DFT results

Q: What does PBE0-D3(BJ)/SMD//B3LYP-D4 give for the aqueous cleavage of the Si-Ge bond of SiH2(GeH3)-GeH3 (a cluster model of SiGe) by two HF (3 further explicit waters, etchant at 1 mol/L, its parts already together, direct path with no adduct) (remark: this method missed its lab check; ωB97M-V's barriers for Ge and SiGe are far above those from measured etch rates)?
A: The free energy of activation ΔG$_{act}$ (25 °C, max. rise from reactants or any prior minimum) is 115.2 kJ/mol and the log₁₀(k$_{TST}$/s⁻¹) per bond (25 °C, [preassociated etchant] = 1 M) is -7.4.